Simulation summary

Quantum ESPRESSO (PBE) run on 20 µm of 2H-BP, doped to 3e15 cm⁻³ (remark: an upper limit) finished: common logarithm of the tunnelling current at the onset of breakdown = -20 A/cm²
VASP (PBE) run on 0.92-µm-thick Ga4AsP3 layer doped at 1 × 10¹⁵ cm⁻³ (remark: an upper limit) finished: common logarithm of the tunnelling current at the onset of breakdown = -20 A/cm²